DFT results

rev-vdW-DF2 run on MoSeTe in R3m finished: volume = 22.8 Å³/atom
PET-OMat-S+D3(BJ) (machine-learned potential) run on ordered ZnS0.5Se0.5 in P-4m2 finished: volume = 21.0 Å³/atom
rev-vdW-DF2 run on NbPI in P-6m2, pressurized to 0.5 GPa finished: volume = 24.9 Å³/atom
LDA run on AlB2N3 in C2/m, pressurized to 0.5 GPa finished: volume = 9.6 Å³/atom
CHGNet 0.3.0 (machine-learned potential) run on MnFe2Ni intermetallic in P4/mmm, uniaxial [001] strain of +2% finished: volume = 10.6 Å³/atom
rSCAN run on magnesium silicon arsenide (MgSiAs2) in R-3m, (0001) plane strained biaxially by +3% finished: volume = 19.5 Å³/atom
PET-OMAD-S (machine-learned potential) run on HgGeSbBi in R3m finished: volume = 33.2 Å³/atom
PBEsol run on hafnium zirconium tin oxide (HfZrSnO6) in P3m1 finished: volume = 10.8 Å³/atom